Calculated properties

r2SCAN+rVV10 gives Pnma IrGe(011) on P21/c MoO2(100), fit 2 a separation work of 1.15 J/m^2, a smallest cross-interface atomic separation of 1.85 Å and a CPD of 0.525 eV.
r²SCAN gives Ni6Fe5Ge in #123 a misfit strain for the best symmetry-preserving match to Ge(001) of 12.1 %, a MCIA on the germanium (001) substrate for mismatch up to 2% of 64 Å², a lattice mismatch strain with Ge(001) for the best simple match that retains symmetry of 12.1 % and an ε_misfit on Ge(001) (best simple lattice match) of 12.1 %.